First-principles data

Compound, System, Theory, Remark, Result
gas-phase dissociative electron attachment e⁻ + Y(MeCp)2 → Y(MeCp) + MeCp⁻, -, ωB97M-V//ωB97X-D3(BJ), not checked against measurements; a ground state's spin is unsure, thermodynamic threshold energy at 0 K 2.43 eV
isolated Cs⁰–Re⁰ atom pair, "lowest-lying state found, central collision (b = 0), energy in the centre-of-mass frame", scalar-relativistic PBE0, not checked against measurements, internuclear separation at closest approach for E = 300 eV 1.019 Å; internuclear separation at closest approach for E = 1000 eV 0.762 Å; internuclear separation at closest approach for E = 3000 eV 0.561 Å